DFT results

- WAu7 (Im-3m): PET-OMat-S (machine-learned potential) energy of formation 0.36 eV per atom